First-principles data

| compound | space group | functional | mean atomic volume [Å³ per atom] |
|---|---|---|---|
| Fe$_{2}$O$_{5}$Sr$_{3}$ | Immm, no. 71 | HSE06 hybrid DFT | 14.5 |